Computed values

Calculations on a parallel bilayer of CdI2-type ZnBr2 on SnS2 sliding from AbC AbC to AbC BcA stacking (bottom-up stacking notation, uppercase anions, strained into a commensurate 1×1 cell) with DFT (LDA) (remark: not checked against measurements) yield a lattice constant of 3.633 Å, a change in the electrostatic potential step (vacuum above minus below) of -49.7 mV, a switchable 2D polarization (half the magnitude of the change in the vertical dipole per area) of 0.220 pC/m, a sliding barrier (out of AbC AbC stacking) of 16.90 meV per unit cell, a sliding barrier per area (out of AbC AbC stacking) of 1.479 meV/Å² and a sliding barrier (out of AbC BcA stacking) of 8.84 meV per unit cell.

Calculations on the reaction TiCpCl3* → Ti(cyclo[CCHCHCHCH])Cl3* + H* on Si/Ti-terminated C54-TiSi2(131) (axes a < b < c) with RPBE//rev-vdW-DF2 (remark: this method puts whole depositions too far uphill; an adsorbate's ring lies on the surface, and has nearly left its metal; close to its periodic image, so may depend on the cell's size) yield a reaction energy (each species adsorbed separately) of 0.40 eV.

With PBEsol (partly with r²SCAN force constants) + T-matrix, we obtain for interstitial Fe in AlSb (space group F-43m) (neutral, 2 unpaired electrons) (remark: not checked against measurements; leaves out scattering by the defect's spin or reorientation) a lowest resonant phonon-scattering frequency (sharp or broad, from the scattering phase shifts) of 2.9 THz.

With DD-RSH-CAM, we obtain for a Rh_Ge center in rutile germania a distance from the Rh atom to its nearest neighbour, O (charge +1) of 1.90 Å, a displacement of the Rh atom from the lattice site (charge +1) of 0.00 Å, a distance from the Rh atom to its nearest neighbour, O (charge 0) of 1.93 Å, a displacement of the Rh atom from the lattice site (charge 0) of 0.00 Å, a distance from the Rh atom to its nearest neighbour, O (charge -1) of 1.98 Å and a displacement of the Rh atom from the lattice site (charge -1) of 0.00 Å.

With PBEsol on HSE06 geometries, we obtain for the (Be_Ga + V_N) complex in gallium nitride (q = +1, S = 1/2, approximately C_3v symmetry) (remark: this charge is never the stable one) a net spin on all the Be atoms of 0.03 electrons, a net spin on all the Ga atoms of 0.61 electrons and a net spin on all the N atoms of 0.36 electrons.

With harmonic transition-state theory on optB88-vdW//rev-vdW-DF2, we obtain for the elementary step Al(C2H5)3I* → Al(C2H5)2I* + C2H5* over Al/Cu-terminated CuAl2(101) (θ phase) (remark: the same calculation in rev-vdW-DF2 missed its lab check on barriers; a bond is so stretched that an adsorbate may be little more than its pieces; the surface itself rearranges; the barrier may be too low, as DFT didn't follow the whole path) a log10 of the backward rate constant in s⁻¹ (300 °C, per site at unit coverages) of -0.3.

Calculations on the (Ge_Zr + Ta_Zr) complex in baddeleyite (zirconium dioxide) (charge +1, atom: Ge with 6 O at 1.86 to 2.17 Å, part of the defect) with DFT-r2SCAN yield a Bader charge of Ge (ground state) of 2.48 e.

With DFT-HSE06, we obtain for the (N_C + V_C) complex in cubic diamond (carbon) (spin-polarized, total moment 0 μB at charge state +1 and 1 μB at charge state 0) (remark: may be a broken-symmetry spin state; such values missed their lab check) a relaxation energy (charge +1, from the geometry of charge 0) of 0.12 eV, a Huang Rhys factor (charge +1, from the geometry of charge 0) of 1.5, an effective phonon energy (charge +1, along the +1/0 configuration coordinate) of 81 meV, a relaxation energy (charge 0, from the geometry of charge +1) of 0.13 eV, a Huang Rhys factor (charge 0, from the geometry of charge +1) of 1.5 and an effective phonon energy (charge 0, along the +1/0 configuration coordinate) of 84 meV.

With DFT (LDA), we obtain for ZrO2 (polar orthorhombic, No. 29) doped with Al and V on 3.12% and 3.12% of the cation sites respectively (fully relaxed Zr30AlVO64 supercell, one special quasi-random structure) (remark: not checked against measurements) a Hill bulk modulus of 207 GPa and a Hill shear modulus of 98 GPa.

Calculations on the reaction CrCl* + 2 F* → Cr vacancy + CrF2Cl(g) at a top Cr atom (originally bonded to 5 F) on 5-coordinated surface site of CrF3 (01-12) (in-plane supercell area: 1.27 nm2) with r²SCAN+rVV10 (remark: not checked against measurements; a state may be metastable; includes a rearrangement of the surface) yield a desorption energy of the etch product of 6.26 eV.

With r²SCAN with semicore states, we obtain for an O atom (bonded to 2 In and 2 Zn at 1.92 to 2.21 Å) in amorphous InGaZnO4 generated with a cooling rate of 3 K/ps (non-defective cell, melt-quench realization 6) (remark: such values missed their lab check; a learned potential made the glass) a quadrupole coupling C_Q of ¹⁷O of 2.34 MHz.

Calculations on the (Al_Ga + Ge_Ga) complex in β-gallium(III) oxide (charge +1, on the Ga site with 6 O at 1.94 to 2.07 Å and the Ga site with 4 O at 1.84 to 1.87 Å, atom: Al with 6 O at 1.87 to 1.98 Å, part of the defect) with r²SCAN ΔSCF (remark: such values missed their lab check, which had only other elements) yield a core-level Al 2p binding-energy shift (relative to Al on Ga's site at charge 0) of 0.46 eV, an initial-state part of the Al 2p shift (relative to Al on Ga's site at charge 0) of 0.46 eV and a final-state (screening) part of the Al 2p shift (relative to Al on Ga's site at charge 0) of 0.00 eV.

Calculations on the recoil ejection of Cl from the surface of initially clean Ge(100)-p(2×2) (asymmetric dimers) with 1.6 Cl/nm² added (momentum imparted along the outward normal to the topmost atom, Cl, held to the surface by 1 Cl-Ge bond, 1.28 nm² surface cell at 0 K) with r²SCAN molecular dynamics (remark: this method missed its lab check on differences between elements' cohesive energies; from the kinematics of one elastic head-on hit from behind, so not a sputtering threshold) yield a minimum He ion energy to give the threshold recoil of 10.7 eV, a minimum Ne ion energy to give the threshold recoil of 4.24 eV, a minimum Ar ion energy to give the threshold recoil of 3.93 eV, a minimum Kr ion energy to give the threshold recoil of 4.69 eV, a minimum Xe ion energy to give the threshold recoil of 5.85 eV and a minimum electron energy to give the threshold recoil of 59.8 keV.

Calculations on an Ag_i center in zinc telluride with G₀W₀@r²SCAN + r²SCAN+rVV10 relaxation energies (remark: a lower state may be missing; the guest may have taken a host atom's site; spin-orbit coupling matters here, and is left out; less sure for a partly filled d or f shell; not converged with the cell's size; not checked against measurements) yield a transition level above valence band (+1/-1) of 2.13 eV.

With r²SCAN+rVV10 on rescaled rev-vdW-DF2 geometries, we obtain for F migration (inward) at PtSi(011) (Si termination) (axis order b < a < c, weakest-bound atom of the adsorbed F layer, 10.1 nm⁻² or 8 per cell, with the others on the surface, most stable surface site to most stable site (depth ≤ 2.37 Å)) (remark: not checked against measurements; the layer reconstructs the surface, and other reconstructions may be lower; metastable, as a structure with a displaced host atom lies lower; the saddle leads to a state with a displaced host atom; the saddle leads to a state with another adatom moved) an overall barrier (without zero-point energy) of 3.28 eV.

With r²SCAN+rVV10, we obtain for the reaction BH2* → BH* + H* (decomposition of an adsorbed fragment; the group's H moves to a surface Si atom that is two bonds from its site) at two neighbouring atoms of a step's edge (Si-BH2 and bare Si) on otherwise H-covered 4H-SiC(000-1) with bilayer steps (2.62 nm² cell) (remark: not checked against measurements) a reaction energy of 0.47 eV.

Calculations on the reaction O-SiH3* + iPrOH → O-SiH2(OiPr)* + H2 (co-reactant's ligand exchange; following O-H* + SiH3(NiPr2) → O-SiH3* + HNiPr2; the grafted Si is bonded to one O of the surface) on α-cristobalite SiO2(101) at a hydroxyl coverage of 4.9 nm⁻² (one OH per silanol Si) (computational cell spanning 1.63 nm^2) with transition-state theory on rev-vdW-DF2//r²SCAN+rVV10 (remark: r2SCAN+rVV10 missed its lab check on barriers; a higher saddle may lie on the way) yield a log10 of the rate of crossing the barrier in s⁻¹ (from the gas at 1 Torr, per free site, 100 °C) of -6.0, a log10 of the rate of crossing the barrier in s⁻¹ (from the gas at 1 Torr, per free site, 200 °C) of -4.9, a log10 of the rate of crossing the barrier in s⁻¹ (from the gas at 1 Torr, per free site, 300 °C) of -4.1, a log10 of the rate of crossing the barrier in s⁻¹ (from the gas at 1 Torr, per free site, 400 °C) of -3.6, a log10 of the rate constant of crossing the barrier in s⁻¹ (from the adsorbed state, 100 °C) of -4.5 and a log10 of the rate constant of crossing the barrier in s⁻¹ (from the adsorbed state, 200 °C) of -1.2.

Calculations on the aqueous cleavage of the Si-Si bond of SiH2(SiH3)-SiH3 (a cluster model of silicon) by OH⁻ (2 further explicit waters, etchant at 1 mol/L, associative path) with ωB97M-V/SMD//B3LYP-D4 (remark: this method missed its lab check) yield a Gibbs energy of the reactant complex relative to the separated reactants (25 °C) of 31.2 kJ/mol, a Gibbs energy of the first transition state relative to the separated reactants (Si-O forms, 25 °C) of 36.5 kJ/mol, a Gibbs energy of the first intermediate relative to the separated reactants (adduct, 25 °C) of 22.5 kJ/mol, a Gibbs energy of the second transition state relative to the separated reactants (Si-Si breaks, 25 °C) of 38.4 kJ/mol, a Gibbs energy of the second intermediate relative to the separated reactants (with the bond broken and a new group on the center, 25 °C) of 21.0 kJ/mol and a Gibbs energy of the third transition state relative to the separated reactants (H transfer, 25 °C) of 25.0 kJ/mol.

With r²SCAN+rVV10, we obtain for the band of the skeletal bend at C bonded to Mo and O (mixed with the skeletal bend at Mo bonded to five C and N; one mode per cell) at the reacting site after the step Mo(CO)6 → Mo(CO)5* + CO on (0001) face of beta-Si3N4 carrying 6.0 NH2 sites and 6.0 NH sites per nm² (slab model with a cell area of 1.5 nm²) (remark: such values missed their lab check in r2SCAN+rVV10; the product may have lower forms) a harmonic wavenumber of 489 cm-1 and a harmonic wavenumber with D in place of H of 489 cm-1.

Calculations on an In atom (bonded to 5 O; to 6 O without the defect; 2.83 Å from the defect) at an O vacancy with one H 2.0 Å away (charge -1; as H on metal; the missing O was bonded to 3 In and 1 Zn; the metals nearest to the vacant site are Zn at 1.5 Å, In at 2.0 Å, In at 2.3 Å, In at 2.8 Å and In at 3.0 Å) in amorphous In-Zn-O with In:Zn = 1:1 with DFT-r2SCAN (remark: such values missed their lab check, which had only other elements; a learned potential made the glass; it may ionize in a larger cell; metals trap two of the electrons, and in HSE06 such forms are almost never as stable as charge +1) yield a quadrupole coupling C_Q of ¹¹⁵In of 179 MHz and a field-gradient asymmetry η of 0.38.

With rev-vdW-DF2, we obtain for the reaction (CH3)2NNH2* → N(CH3)2* + NH2* on Ir(111) precovered with 1.9 (MeCp) per nm² (periodic surface cell of 1.61 square nanometres) a N-N distance in the transition state (breaking bond) of 1.83 Å, a magnitude of the transition state's imaginary frequency (rigid slab) of 344 cm-1, a net Bader charge on the adsorbate in the transition state of 0.04 e and a zero-point correction to the forward barrier of -0.06 eV.

With harmonic transition-state theory on RPBE//rev-vdW-DF2, we obtain for the reaction SiH3Cl* → SiH3* + Cl* on Si-terminated IrSi(011) (axes b < a < c) precovered with 4.4 PF3 per nm² (periodic surface cell of 1.57 square nanometres) (remark: only an estimate, as no saddle converged; the reactant is unbound in this method, so this means little) a log10 of the forward rate constant in s⁻¹ (200 °C) of -5.6, a log10 of the forward rate constant in s⁻¹ (300 °C) of -2.9 and a log10 of the forward rate constant in s⁻¹ (400 °C) of -1.0.

With r²SCAN on r²SCAN+rVV10 geometries, we obtain for a free-standing (-111) slab of monoclinic (P21/c) ZrO2 with 6 cation layers (with 2 H2O taken up on each face, doped with 1 La for Zr and 1 interstitial H per 44 Å² cell, dopants in the second cation layer) (remark: not checked against measurements) a solution energy (taking up hexagonal La2O3 and H2O and giving off monoclinic ZrO2) of 0.733 eV per La.

Calculations on a C atom (bonded to 3 H and N; one of 6 alike) of intact adsorbed SiH(NMe2)3 on clean cubic TaN(100) in a distorted geometry (adsorbed at a surface density of 0.65 × 10¹⁴ per cm²) with r²SCAN ΔSCF on r²SCAN+rVV10 geometries (remark: not checked against measurements; the thin slab distorts; the surface is metastable, as it has a lower form; the slab is probably too thin, so it may be 0.4 eV off; the hole is probably overscreened in this small cell; a charge-transfer final state, so the main line may lie higher) yield a core-level C 1s binding-energy shift (relative to C bonded to 3 H and N in gaseous SiH(NMe2)3, after adding the adsorbate-free surface's work function) of -0.68 eV and a final-state (screening) part of the C 1s shift (relative to C bonded to 3 H and N in gaseous SiH(NMe2)3, after adding the adsorbate-free surface's work function) of -1.41 eV.

Calculations on a Gd_Al center in Al7BN8 (space group Cm) (ordered alloy, Wyckoff position 4b, coordinated by 4 N at an average distance of 1.90 Å) with DFT-HSE06 (remark: this charge state isn't settled) yield a distance from the Gd atom to its nearest neighbour, N (charge +4) of 2.15 Å, a displacement of the Gd atom from the lattice site (charge +4) of 0.98 Å, a distance from the Gd atom to its nearest neighbour, N (charge +3) of 2.15 Å and a displacement of the Gd atom from the lattice site (charge +3) of 0.93 Å.

With r²SCAN with semicore states, we obtain for an O atom (bonded to 2 In and 2 Zn at 1.99 to 2.29 Å) in amorphous In-Zn oxide (In:Zn = 1:3) (defect-free, quenched sample 7) (remark: such values missed their lab check; a learned potential made the glass) a quadrupole coupling C_Q of ¹⁷O of 2.64 MHz.

With collision-limit rate theory on r²SCAN-D4//ωB97X-D3(BJ), we obtain for the gas-phase ligand exchange NbH2Cl3 + BH3 → NbH3Cl2 + BH2Cl (remark: not checked against measurements; no saddle was found, and the real rate may be far lower; the pair may be trapped as a complex) a log10 of an upper bound on the rate constant in cm³ molecule⁻¹ s⁻¹ (100 °C, high-pressure limit) of -14.1, a log10 of an upper bound on the rate constant in cm³ molecule⁻¹ s⁻¹ (200 °C, high-pressure limit) of -13.0, a log10 of an upper bound on the rate constant in cm³ molecule⁻¹ s⁻¹ (300 °C, high-pressure limit) of -12.2 and a log10 of an upper bound on the rate constant in cm³ molecule⁻¹ s⁻¹ (400 °C, high-pressure limit) of -11.7.

Calculations on the reaction Cu* + H(Me2amd)(g) → Cu(Me2amd)* + H* (on O) (Me2amd = N,N'-dimethylacetamidinate) at a top Cu atom (originally bonded to 3 O) on pristine CuO(111) surface (in-plane supercell area: 1.39 nm2) with HSE06-D3(BJ)//r²SCAN+rVV10 (remark: not checked against measurements; r2SCAN+rVV10 distorts this crystal's cell) yield a reaction energy of the ligand's uptake of -2.37 eV.

Calculations on bulk GaP (F-43m) in which 3.12% of the phosphorus sites are occupied by oxygen (impurity density 7.7×10²⁰ cm⁻³) (regularly spaced neutral dopants, constrained to the pristine r2SCAN cell, no SO coupling) with LAK on r²SCAN geometries (remark: not checked against measurements) yield a band velocity relative to the undoped band's (corrected for the array's band folding, conduction band, at the level that one electron per dopant would reach) of 0.80, a spectral weight kept by the unfolded band (conduction band, at the level that one electron per dopant would reach) of 76 %, a share of the band on O (conduction band, at the level that one electron per dopant would reach) of 2.8 % and a share of the band on the replaced atom before doping (conduction band, at the level that one electron per dopant would reach) of 1.2 %.

With r²SCAN+rVV10//rev-vdW-DF2, we obtain for SiH3CH3 adsorbed on Si-terminated MnP-type RhSi(011) (axes b < a < c) precovered with 4.4 CH2CHCH2 per nm² (1.58 nm² cell) (remark: the same calculation in rev-vdW-DF2 missed its lab check on clean surfaces; it binds differently on the clean surface) a change in adsorption energy from the clean surface (positive if weaker) of 0.28 eV.

Calculations on an In atom (bonded to 6 O; 2.81 Å from the defect) at interstitial H (charge -1; as a hydroxyl; nearest metals In at 2.5 Å, In at 2.6 Å, In at 2.7 Å, In at 2.8 Å and In at 2.9 Å) in In2O3 in the amorphous phase with LAK on r²SCAN geometries (remark: such values missed their lab check, which had only other elements; a learned potential made the glass; it may ionize in a larger cell; metals trap two of the electrons, and in HSE06 such forms are almost never as stable as charge +1; includes a lasting rearrangement of the glass) yield a quadrupole coupling C_Q of ¹¹⁵In of -154 MHz.

Calculations on the transition state for the oxidative addition reaction Pt(CH2CHCH2)2 + GeH4 → PtH(CH2CHCH2)2(GeH3) in the gas phase (singlet reaction channel) with ωB97X-D3(BJ) yield a Ge-H distance (breaking bond) of 1.60 Å, a Ge-H Mayer bond order (breaking bond) of 0.76, a Pt-Ge distance (forming bond) of 2.84 Å, a Pt-Ge Mayer bond order (forming bond) of 0.24, a Pt-H distance (forming bond) of 1.86 Å and a Pt-H Mayer bond order (forming bond) of 0.20.